Computed values

PBEsol gives YCuO3 (R-3c) (+0.8% biaxial strain in the (0001) plane) a density of states within about 0.2 eV of the Fermi level of 0.252 states/eV per atom, an energy relative to the unstrained cell of 1.208 meV/atom and a mean in-plane stress, positive in tension of 2.688 GPa.
In the lab, InS (Pnnm) shows a density of 5.18 g/cm³. HSE06+D3 predicts that InS (P-3m1, no. 164) has a density of 4.535 g/cm³, a mean distance to the nearest neighbour of 2.517 Å, a lattice constant a of 3.879 Å, a lattice constant c of 8.255 Å and a mean distance from the In site to its first shell of neighbours of 2.517 Å.
PBEsol gives ScHfCu4Ga2 (P4/mmm, no. 123) a density of states within about 0.2 eV of the Fermi level of 0.621 states/eV per atom.
PBEsol+DMFT predicts that TlFeH6 (R-3, no. 148) (remark: not the ground state) has a computed band gap of 0.00 eV.